Calculated properties

Task: estimate the r²SCAN result for an O atom (bonded to 4 In; 2.89 Å from the defect) at an O vacancy holding two H (charge 0; as two H on metals; the missing O was bonded to 2 In and 2 Ga; nearest metals Ga at 2.1 Å, In at 2.1 Å, Ga at 2.2 Å, In at 2.5 Å and Ga at 3.3 Å) in In-Ga-O in the amorphous phase (In:Ga at. ratio 3:1) (remark: such values missed their lab check; a learned potential made the glass).
Answer: ¹⁷O quadrupolar coupling constant C_Q 1.90 MHz and asymmetry parameter of the nuclear quadrupole interaction 0.53

Q: What does PBEsol ΔSCF on r²SCAN+rVV10 geometries give for a surface Ir atom (bonded to 9 Ir, and to C of the adsorbate; 0.2 Å above the adsorbate-free surface's top heavy atom) beside intact adsorbed Mo(CO)6 on pristine iridium (111) substrate (coverage 0.98 per nm²) (remark: its lab check passed, but had no case like this; at best metastable, as a reacted form is lower)?
A: The Ir 4f7/2 binding energy (referenced to the Fermi level, calibrated to one measured line) is 60.74 eV and the XPS chemical shift of Ir 4f7/2 from the substrate component is -0.07 eV.

Task: estimate the ωB97M(2)//PBE0-D3(BJ) result for the gas-phase reaction Si(CH3)3(OCH(CH2N(CH3)2)(CH3)) → CH3N(CH3)CH2CHCH2 + Si(CH3)3(OH) (remark: the same calculation in ωB97M-V missed its lab check on main-group barriers).
Answer: activation enthalpy of an individual reaction step at 298 K 262.5 kJ mol⁻¹

Q: What does RPBE//rev-vdW-DF2 give for adsorbed H atoms on the Si-terminated RhSi(011) facet, MnP prototype, axis order b < a < c (1.58 nm² cell) (remark: not checked against measurements; at best metastable in rev-vdW-DF2)?
A: The integral formation energy per adsorbate at 20.2 nm⁻², referred to gaseous H2 is 0.03 eV.

Task: estimate the LDA result for wurtzite-type AlN with beryllium substituted on 4.17% and silicon on 4.17% of the cation sites (stress-free, one quasi-random Al44Be2Si2N48 cell) (remark: the same calculation in HSE06 missed its lab check).
Answer: theoretical band gap E_g (counting any defect levels) 4.30 eV

Q: What does HSE06 on r²SCAN geometries give for an O atom (bonded to 1 In, 1 Ga and 1 Zn; 3.75 Å from the defect) at interstitial H (charge +1; as a hydroxyl; nearest metals Ga at 2.3 Å, Zn at 2.6 Å, Zn at 2.9 Å, Zn at 3.6 Å and Zn at 3.6 Å) in amorphous InGaZnO4 with a low mass density of 5.53 g cm⁻³ (remark: such values missed their lab check; a learned potential made the glass; includes a lasting rearrangement of the glass)?
A: The ¹⁷O quadrupolar coupling constant C_Q is 5.00 MHz.

Q: What does ωB97X-D3(BJ) give for gaseous [(AlF3)2]⁺ (doublet, cation of: aluminium trifluoride dimer)?
A: The separation between the aluminum atoms is 2.618 Å and the smallest Al–F separation is 1.603 Å.

Task: estimate the a collision-limit estimate on ωB97M(2)//PBE0-D3(BJ) with Lindemann falloff result for the gas-phase reaction Al(CH3CH(CH2)CH3)2(hfac) → Al(CH3CH(CH2)CH3)2 + hfac (hfac: hexafluoroacetylacetonate) (remark: not checked against measurements).
Answer: common logarithm of an upper bound to k in s⁻¹ at 300 °C, N2 bath gas at 100 Pa -31.6